Formula; Symmetry; System; Functional; Remark; Result
KLiNb2S6; R32; -; HSE06@PBE; doubtful: the gap is so narrow that the bands may be crossed or inverted; calculated bandgap 0.03 eV
L12 TiPt3; -; (001) in-plane biaxial strain of -2.4%; AM05; "doubtful: the differences between the cells may be largely numerical noise or rounding; without LO-TO splitting"; highest Γ-point phonon frequency 214 cm⁻¹